First-principles data

Compound  Case  Functional  Remark  Result
CH(ads) layer on TiSi₂(131) (C54 phase, Si/Ti-term., a < b < c)  A = 1.11 nm²  optB88-vdW//rev-vdW-DF2  not checked against measurements  mean energy of formation per adsorbate from CH₄(g) and H₂(g) at 0.9 per nm² 0.72 eV; mean energy of formation per adsorbate from CH₄(g) and H₂(g) at 3.6 per nm² 0.81 eV; mean energy of formation per adsorbate from CH₄(g) and H₂(g) at 5.4 per nm² 0.89 eV; mean energy of formation per adsorbate from CH₄(g) and H₂(g) at 7.2 per nm² 0.96 eV; mean energy of formation per adsorbate from CH₄(g) and H₂(g) at 9.0 per nm² 1.08 eV
an adlayer of SiH3 on Si-terminated tetragonal WSi2(112)  1.24 nm² cell  RPBE//rev-vdW-DF2  not checked against measurements; at best metastable in rev-vdW-DF2  mean energy of formation per adsorbate from SiH₄(g) and H₂(g) at 0.8 per nm² -0.55 eV
an adlayer of CH3O on Ir(211)  1.09 nm² cell  RPBE//rev-vdW-DF2  the surface itself rearranges; a forced packing, past saturation  integral formation energy per adsorbate at 13.7 nm⁻² coverage, vs. CH₄(g), H₂O(g) and H₂(g) 2.95 eV
surface-bound Al(CH₃) on the (111) facet of rhodium  A = 1.01 nm²  rev-vdW-DF2  not checked against measurements  ΔE_f per adsorbate at 1.0 nm^-2 vs. Al(s), CH₄(g), H₂(g), mean -1.35 eV; ΔE_f per adsorbate at 4.0 nm^-2 vs. Al(s), CH₄(g), H₂(g), mean -1.47 eV; ΔE_f per adsorbate at 6.0 nm^-2 vs. Al(s), CH₄(g), H₂(g), mean -1.48 eV; ΔE_f per adsorbate at 7.0 nm^-2 vs. Al(s), CH₄(g), H₂(g), mean -1.48 eV; ΔE_f per adsorbate at 7.9 nm^-2 vs. Al(s), CH₄(g), H₂(g), mean -1.44 eV; ΔE_f per adsorbate at 8.9 nm^-2 vs. Al(s), CH₄(g), H₂(g), mean -1.35 eV